Simulation summary

trigonal hafnium iron aluminum oxide (Hf4FeAl2O) in P-3m1 by SevenNet-0 (machine-learned potential) → lowest optical phonon at the zone centre (negative if imaginary) 39.44 cm⁻¹